Calculated properties

r2SCAN-D4//ωB97X-D3(BJ) predicts that gaseous Si(NHtBu) (name: (tert-butylamido)silicon) (remark: not checked against measurements) has a vertical ionisation energy (VIE) of 6.54 eV and an adiabatic ionisation potential (AIP) of 6.38 eV.
CCSD(T)//ωB97X-D3(BJ) predicts that gaseous GeH2MeCl (name: chloro(methyl)germane) (remark: not checked against measurements) has a vertical ionisation energy (VIE) of 10.96 eV and an adiabatic ionisation potential (AIP) of 10.30 eV.
ωB97M-V//ωB97X-D3(BJ) gives gaseous PhCF3 (name: trifluoromethylbenzene) a vertical ionisation energy (VIE) of 9.77 eV and an adiabatic ionisation potential (AIP) of 9.52 eV.
PBE0-D3(BJ)//ωB97X-D3(BJ) predicts that gaseous GeMe3(CH2Ph) (name: (benzyl)trimethylgermane) (remark: not checked against measurements) has a vertical ionisation energy (VIE) of 8.08 eV and an adiabatic ionisation potential (AIP) of 7.62 eV.
PBE0-D3(BJ)//ωB97X-D3(BJ) gives gaseous Sr(OH)2 (name: dihydroxostrontium) (remark: not checked against measurements) a vertical ionisation energy (VIE) of 8.81 eV, an adiabatic ionisation potential (AIP) of 8.20 eV, a vertical electron affinity (VEA) of 0.37 eV, an EA_ad of 0.48 eV and an anion vertical detachment energy of 0.58 eV.
ωB97M-V//ωB97X-D3(BJ) gives gaseous HfCp2Cl (name: chlorobis(cyclopentadienyl)hafnium) (remark: not checked against measurements) a vertical ionisation energy (VIE) of 5.93 eV, an adiabatic ionisation potential (AIP) of 5.88 eV, a vertical electron affinity (VEA) of 0.18 eV, an EA_ad of 0.38 eV and an anion vertical detachment energy of 0.50 eV.
ωB97M-V//ωB97X-D3(BJ) gives gaseous SnMe2(NH2)2 (name: diamidodimethyltin) (remark: not checked against measurements) a vertical ionisation energy (VIE) of 8.77 eV and an adiabatic ionisation potential (AIP) of 8.09 eV.
PBE0-D3(BJ)//ωB97X-D3(BJ) predicts that gaseous Zr(OEt)2 (name: diethoxozirconium) (remark: not checked against measurements; a ground state's spin is unsure) has a vertical ionisation energy (VIE) of 5.76 eV, an adiabatic ionisation potential (AIP) of 5.56 eV, a vertical electron affinity (VEA) of 0.28 eV and an EA_ad of 0.55 eV.